Calculated properties

Calculations on Zn5CdS4Te2 in P3m1 with r²SCAN yield a lowest zone-centre optic mode frequency (negative when imaginary) of 30.10 1/cm.